{"compound": "initially bare monoclinic WO3 (001) surface at a HBr coverage of 1.8 nm⁻²", "system": "A = 1.08 nm² per surface cell", "method": "r2SCAN+rVV10", "remark": "from a provisional projection", "mean H-O ICOHP (added H bonded to 1 O) [eV]": -9.15, "mean H-O bond order ICOBI (added H bonded to 1 O)": 0.74}